DFT results

thermal ALD of iridium on the Ir(111) surface by sequential exposure to dicarbonyl(ethylcyclopentadienyl)iridium(I) and HCOOH, doses: 10 Pa for 2 s then 100 Pa for 10 s, with 5 s purges by a mean-field microkinetic model on r²SCAN+rVV10//rev-vdW-DF2 (worse than guessing on published processes) (remark: this model missed its lab check; the precursor already loosens a ligand as it lands; the model has no sink for the precursor's carbon, so any that stays limits growth; no growth of Ir, with solid C favoured; that may be false, as this functional puts deposition too far uphill; not yet steady) => net Ir GPC at 100 °C 0.0065 atoms/nm²